Computed values

- Al5CoHf (P4/mmm): PBEsol+DMFT largest lasting magnetic moment of any d shell in the paramagnetic regime 0.000 Bohr magnetons, max. d-shell μ_inst 1.297 Bohr magnetons, mass enhancement m*/m 1.072
- Zn2RhV5 (P-4m2): MACE-MPA-0 (machine-learned potential) softest optical mode frequency at q = 0 (negative if unstable) 80.32 1/cm
- Ga4CdP4S (R3m), +0.75% biaxial strain in the (10-10) plane: HSE06 hybrid DFT computed smallest direct gap 2.290 eV, E_strained − E_unstrained 1.016 meV atom⁻¹, mean in-plane stress (negative in compression) 1.251 GPa
- Sc6S2Se2Te5 (C2/m), at 1 GPa: r2SCAN+D3(BJ) average volume per atom 26.3 Å³ per atom
- Sn2Al3RhLa3 (P-62m): PET-MAD-S 1.6 (machine-learned potential) softest optical mode frequency at q = 0 (negative if unstable) 78.83 1/cm
- Al4Pt5PdSr2 (Cmmm): HSE06 hybrid DFT (remark: doubtful) DOS within ~0.4 eV of E_F 0.199 states/eV per atom
- GaScAl2N4 (I-4m2): v2-sregTM hole effective mass (harmonic mean over directions) 0.441 m₀
- Fe7Ni9 (I4/mmm): r2SCAN meta-GGA (remark: not the ground state; doubtful) DOS within ~0.4 eV of E_F 1.093 states/eV per atom, electron spin polarization in an energy window around E_F -16.09 %, maximum local spin moment 3.139 Bohr magnetons